Calculated properties

With r2SCAN+D3(BJ), we obtain for SiCl3 (R-3) a median energy of the optical transitions of 10.15 eV.

With DFT-r2SCAN, we obtain for AlInLi2SSe3 (P1) a median energy of the optical transitions of 6.413 eV.

With MGGAC, we obtain for SSe7Sn3Ti (Pm) (-0.8% (001) biaxial strain) a median energy of the optical transitions of 4.353 eV.

With DFT-r2SCAN, we obtain for Al2B6N5P3 (P3m1) (+2% strain applied along the [1-100] axis) a median energy of the optical transitions of 7.560 eV, an energy relative to the unstrained cell of 2.880 meV/atom and a uniaxial stress, positive in tension of 2.722 GPa.

With DFT-r2SCAN, we obtain for 4H-SZn ((11-20)-plane biaxial strain: +1%, cell clamped out of plane) a median energy of the optical transitions of 6.762 eV, an energy relative to the unstrained cell of 1.982 meV/atom and a mean in-plane stress, positive in tension of 1.788 GPa.

Calculations on YInCl6 (C2/c) with PBEsol0 yield a median energy of the optical transitions of 10.89 eV.

Calculations on CaO6Pb2Zr (F-43m) with DFT-PBEsol yield a median energy of the optical transitions of 5.875 eV.

With MS1, we obtain for F5HHfK2 (Amm2) a median energy of the optical transitions of 11.84 eV.